Calculated properties

CrCd4Zn3Sn8Sb16 in I-4 | r²SCAN+rVV10 | bulk elastic modulus: 47 GPa
Cu7V6O19 in P-1 | r²SCAN+U | max. atomic moment: 0.66 μ_B | μ_0M_s: 0.00 T | E(lowest non-FM order) − E(FM): -4 meV per magnetic atom